Simulation summary

Calculations on Ag2CuSn (P21/m) with LDA (remark: doubtful: it includes the strain energy of another functional's geometry) yield an enthalpy of formation of 0.0 eV atom⁻¹.
Calculations on PbGePBr (Pmn21) with LDA (remark: doubtful: it includes the strain energy of another functional's geometry) yield an enthalpy of formation of -0.4 eV atom⁻¹.
With r²SCAN, we obtain for ZrGa2-type TiAl2 an enthalpy of formation of -0.5 eV atom⁻¹.
With PET-OMat-S (machine-learned potential), we obtain for MgSn2Zn3S3Se3 (P31m) an enthalpy of formation of -0.6 eV atom⁻¹.
With GGA-PBE, we obtain for YNi2Ge2 (I4/mmm) an enthalpy of formation of -0.7 eV atom⁻¹.
With PW91, we obtain for Y2Al5InN8 (R-3m) an enthalpy of formation of -1.2 eV atom⁻¹.
Calculations on Hf3ZrS4Se4 (P3m1) with PBE+D3(BJ) yield an enthalpy of formation of -1.5 eV atom⁻¹.
Calculations on In2SeS (Pmn21) with PET-OMat-S+D3(BJ) (machine-learned potential) (remark: doubtful: it relaxed to a cell whose proportions differ from the given one's by over 8%) yield an enthalpy of formation of -0.5 eV atom⁻¹.
Calculations on Ta3Mo2C5 (Immm) with r²SCAN yield an enthalpy of formation of -0.4 eV atom⁻¹.
Calculations on Si2CGe (Pmn21) with r²SCAN (remark: doubtful: it includes the strain energy of another functional's geometry) yield an enthalpy of formation of 0.3 eV atom⁻¹.
With PET-MAD-S 1.6 (machine-learned potential), we obtain for Sn3Pb3Ge6Si8 (Pm) an enthalpy of formation of 0.2 eV atom⁻¹.
With MACE-MPA-0 (machine-learned potential), we obtain for Ti3NbSi8 (Amm2) an enthalpy of formation of -0.5 eV atom⁻¹.
Calculations on In4SbP3 (P-43m) with GGA-PBE yield an enthalpy of formation of -0.2 eV atom⁻¹.
Calculations on TiSnS4 (P2/m) with PBE+D3(BJ) yield an enthalpy of formation of -0.9 eV atom⁻¹.
Calculations on Cr5Te5S3 (Cm) with GGA-PBE (remark: doubtful: it includes the strain energy of another functional's geometry) yield an enthalpy of formation of -0.4 eV atom⁻¹.
Calculations on a sheet of MoReS4 (Pmma) (1 layer) with PBE+D3(BJ) yield an enthalpy of formation of -0.6 eV atom⁻¹.
Experiment gives Ta2O5 (β, orthorhombic) a formation enthalpy of -2047.3 kJ/mol. With vdW-DF-cx, we obtain for Ta2O5 (Cmmm) an enthalpy of formation of -3.0 eV atom⁻¹.
With AM05, we obtain for spinel FeNi2S4 (remark: doubtful: it includes the strain energy of another functional's geometry) an enthalpy of formation of -0.4 eV atom⁻¹.
With GGA-PBEsol, we obtain for Rh3Te4 (C2/m) (remark: doubtful) an enthalpy of formation of -0.4 eV atom⁻¹.
With MACE-MPA-0 (machine-learned potential), we obtain for Zr2Pt2Si3Ge (Pmm2) an enthalpy of formation of -0.7 eV atom⁻¹.
Calculations on CdSiCTe (R3m) with r²SCAN yield an enthalpy of formation of 0.6 eV atom⁻¹.
Calculations on Na2Mg2SbP (Cm) with MACE-MPA-0 (machine-learned potential) yield an enthalpy of formation of -0.4 eV atom⁻¹.
With GGA-PBEsol, we obtain for Pd5Pt3GeSi7 (Pm) an enthalpy of formation of -0.7 eV atom⁻¹.
With r²SCAN, we obtain for a 2D form of HfSnS2Se2 (Pm) (layer count 1) (remark: doubtful: it includes the strain energy of another functional's geometry) an enthalpy of formation of -1.0 eV atom⁻¹.